Computed values

Formula & Space group & Functional & Density of states within about 0.2 eV of the Fermi energy [states/eV per atom] \\
\hline
SrRuAgP & P4/nmm & LDA & 0.482 \\